We ran BLYP on trigonal Sn2MgTe3 (P-3m1) and found that its calculated E_g (direct) is 0.579 eV.
When BiAsSeTe2 (R-3m) is calculated with r²SCAN+rVV10, the E_f is -0.17 eV per atom.
We ran OFR2 on rhombohedral SnSr4Te5 (R-3m) and found that its E_f is -1.54 eV per atom.
When HfZrAuZn (P4mm) is calculated with r²SCAN+SOC, the density of electronic states g(E) within roughly 0.2 eV on either side of the Fermi level is 0.831 states/eV per atom and the average band velocity magnitude at E_F is 2.663 10⁵ m/s.
When rhombohedral Al6GaP4As3 (R3m) is calculated with r²SCAN, the calculated E_g (direct) is 2.053 eV.
We ran SCAN on rhombohedral Mo4Ta3 (R-3m) and found that its density of electronic states g(E) within roughly 0.2 eV on either side of the Fermi level is 0.461 states/eV per atom.
When orthorhombic BSeCl (Amm2) (+2% uniaxial strain along [010], other dimensions held) is calculated with DFT-LDA, the energy relative to the unstrained structure is 0.349 meV per atom and the uniaxial normal stress (compression negative) is 0.297 GPa.
When CuGaC4N4 (P-43m) (+1.5% uniaxial strain along [111], other dimensions held) is calculated with GGA-PBEsol (remark: without LO-TO splitting), the highest-frequency Γ mode without LO–TO splitting is 2226 cm-1.